First-principles data

monoclinic ordered In0.25Al0.25Ga0.5P0.75As0.25 in Pm, No. 6 | HSE12 (remark: doubtful: it includes the strain energy of another functional's geometry) | excess enthalpy over a mechanical mixture of Pm InGa3P3As and Pm InAl3P3As -1.164 meV atom⁻¹